DFT results

r²SCAN+rVV10 predicts that Cd2As3I in C2/c (at 300 kelvin) has a force from third-order IFCs as % of that from second-order IFCs at classical thermal displacements of 17, a percentage contribution of four-phonon processes to the scattering of heat-carrying phonons of 17 and a percentage of lattice thermal conductivity from wave-like tunnelling of 6.